Simulation summary

Hf2Ni2Sn (P4/mbm); r2SCAN; EFG tensor eigenvalue V_zz for Hf: 21.2 ×10²¹ V/m²; electric field gradient asymmetry η at the hafnium nucleus: 0.70; modulus of the hafnium nuclear quadrupole coupling e²Qq/h: 1725 MHz; position of the highest-frequency peak in the hafnium NQR spectrum: 350 MHz; EFG tensor eigenvalue V_zz for Ni: -3.43 ×10²¹ V/m²; electric field gradient asymmetry η at the nickel nucleus: 0.07
Cr6FeRh5 (Immm); r2SCAN; EFG tensor eigenvalue V_zz for Fe: 2.47 ×10²¹ V/m²; electric field gradient asymmetry η at the iron nucleus: 0.38
BaTiO3 (C2/c); r2SCAN; EFG tensor eigenvalue V_zz for Ti: -3.61 ×10²¹ V/m²; electric field gradient asymmetry η at the titanium nucleus: 0.88; modulus of the titanium nuclear quadrupole coupling e²Qq/h: 21.6 MHz; position of the highest-frequency peak in the titanium NQR spectrum: 4.24 MHz
La3Au2In3 (P-62m); r2SCAN; EFG tensor eigenvalue V_zz for La: 2.75 ×10²¹ V/m²; electric field gradient asymmetry η at the lanthanum nucleus: 0.87; modulus of the lanthanum nuclear quadrupole coupling e²Qq/h: 13.7 MHz; position of the highest-frequency peak in the lanthanum NQR spectrum: 2.70 MHz; EFG tensor eigenvalue V_zz for In: -9.19 ×10²¹ V/m²; electric field gradient asymmetry η at the indium nucleus: 0.12
Hf2Ni4GaAl (P-3m1); r2SCAN; EFG tensor eigenvalue V_zz for Hf: -16.1 ×10²¹ V/m²; electric field gradient asymmetry η at the hafnium nucleus: 0.00; modulus of the hafnium nuclear quadrupole coupling e²Qq/h: 1309 MHz; position of the highest-frequency peak in the hafnium NQR spectrum: 280 MHz; EFG tensor eigenvalue V_zz for Ga: 11.3 ×10²¹ V/m²; electric field gradient asymmetry η at the gallium nucleus: 0.00
Ta3Pd2Pt2 (Cmmm); r2SCAN; EFG tensor eigenvalue V_zz for Pd: -5.24 ×10²¹ V/m²; electric field gradient asymmetry η at the palladium nucleus: 0.03; modulus of the palladium nuclear quadrupole coupling e²Qq/h: 83.6 MHz; position of the highest-frequency peak in the palladium NQR spectrum: 25.1 MHz
C15H17ClN2 (P-1); r2SCAN+rVV10; EFG tensor eigenvalue V_zz for Cl: 34.0 ×10²¹ V/m²; electric field gradient asymmetry η at the chlorine nucleus: 0.03; modulus of the chlorine nuclear quadrupole coupling e²Qq/h: 67.2 MHz; position of the highest-frequency peak in the chlorine NQR spectrum: 33.6 MHz
V12Al3Sb (Pmmm); r2SCAN; EFG tensor eigenvalue V_zz for Sb: 2.05 ×10²¹ V/m²; electric field gradient asymmetry η at the antimony nucleus: 0.71; modulus of the antimony nuclear quadrupole coupling e²Qq/h: 27.0 MHz; position of the highest-frequency peak in the antimony NQR spectrum: 7.49 MHz